Simulation summary

compound & space group & theory & net spin moment [μ_B/atom] & experimental value \\
\hline
Cs$_3$PS$_3$ & P2$_1$3 & HSEsol & 0.00 & - \\
ClLaO$_2$Pb & Cmcm & r2SCANh & 0.00 & - \\
CoH$_7$Hf & F$\bar{4}$3m & DFT (r2SCAN) & 0.00 & - \\
F$_6$NiPd & R$\bar{3}$ & DFT (r2SCAN) & 0.25 & saturation moment per atom = 0.177 μB (LiSbF6 type, 4.2 K, magnetization vs 1/H) \\
scheelite-type sodium rhenate(VII) & - & DFT (r2SCAN) & 0.00 & - \\
Pb3Bi2Ge3O12 & P63/m & DFT (r2SCAN) & 0.00 & - \\
CrF$_2$NaO & Pnma & DFT (r2SCAN) & 0.00 & - \\
CaZn & Cmcm & DFT-PBE & 0.00 & - \\
FeO$_4$RhZn & Imma & r2SCAN+U & 0.00 & - \\
H$_6$OSi$_2$ & P2$_1$ & r2SCAN+D4 & 0.00 & - \\
AgTeBr & P41 & r2SCAN+rVV10 & 0.00 & - \\
Fe$_2$MnSb$_2$Ti & P$\bar{4}$m2 & DFT-PBE & 0.17 & - \\
O$_5$STh$_3$ & P$\bar{3}$m1 & r2SCAN+rVV10 & 0.00 & - \\
RbAgTa2O6 & Fm-3m & DFT (r2SCAN) & 0.00 & - \\
2H-strontium nickelate & - & DFT-PBEsol & 0.00 & - \\
Ga$_3$GdNiZn & Cmcm & r2SCAN+rVV10 & 0.00 & - \\